Calculated properties

DFT (PBEsol) predicts that Li3AgCl4 (R3m) has an average volume per atom of 21.4 Å^3/atom.

r2SCAN meta-GGA predicts that SrCdSSe (R3m) has an average volume per atom of 25.2 Å^3/atom.

revTPSS gives TaRhPt (P63/mmc) an average volume per atom of 15.4 Å^3/atom.

r2SCAN meta-GGA predicts that NaCaLuF6 (P3) has an ε_s of 8.4.

PET-MAD-S 1.6 (machine-learned potential) predicts that LaCuO2 (P63/mmc) has a lowest zone-centre optic mode frequency (negative when imaginary) of 31.82 cm-1, a mean phonon thermal conductivity κ_ph at a temperature of 300 K of 12.42 W m-1 K-1, a κ_L (⊥ c, 300 K) of 10.99 W m-1 K-1, a lattice thermal conductivity in the c direction at 300 K of 15.27 W m-1 K-1 and an isotopically pure lattice thermal conductivity κ_pure at 300 K, averaged over x, y and z of 12.46 W m-1 K-1.

HISS predicts that Ca3SeSi2C (Cmmm) (remark: doubtful: the cell and its end members may not have kept one structure) has a Ca3SeC3–Ca3SeSi3 mixing energy (Cmmm endmembers as reference) of 35.22 meV/atom.

r2SCAN meta-GGA gives Ti4Ta4CrMo (P-1) (-1.2% biaxial strain in the (001) plane) an average volume per atom of 16.4 Å^3/atom.

DFT (PBEsol) gives Ba2MgS3 (Immm) a theoretical band-gap energy of 2.02 eV.

DFT (PBEsol) gives MgIn2Te4 (I4/m) an average volume per atom of 33.8 Å^3/atom.

RPA@r2SCAN gives ScGe2SbSe5 (Cm) a formation energy from the elements of -0.61 eV/atom.

SevenNet-0 (machine-learned potential) predicts that NiAuSn (I4/mmm) (+0.75% uniaxial strain along [100]) (remark: without LO-TO splitting) has a top zone-centre optical mode of 179 cm-1.

r2SCAN meta-GGA gives L12 AuCu3 (Pm-3m) a theoretical band-gap energy of 0.00 eV. Experiment gives AuCu3 (Pm-3m) a band gap of 0 eV (a metal, no gap).

r2SCAN meta-GGA predicts that LiCaCoH6 (F-43m) (-1% biaxial strain in the (110) plane) has an average volume per atom of 8.4 Å^3/atom.

DFT (PBEsol) gives Ga2AlPAs2 (P3m1) (remark: without LO-TO splitting) a top zone-centre optical mode of 411 cm-1.

r2SCAN meta-GGA predicts that NbRuSi (P-6m2) has a formation energy from the elements of -0.57 eV/atom.

PET-OMat-S (machine-learned potential) gives Sc3Rh3FeCo2Cd3 (Imm2) a Voigt–Reuss–Hill shear modulus of 35.41 GPa, a Young's modulus E in the Hill approximation of 96.77 GPa, a maximum phonon frequency at Γ (simulation cell) of 221.6 cm-1, a ScRhFeCd–ScRhCoCd mixing energy (F-43m endmembers as reference) of -0.984 meV/atom, a Poisson's ratio (Hill) of 0.366 and a v_L (polycrystal) of 4.545 km s⁻¹.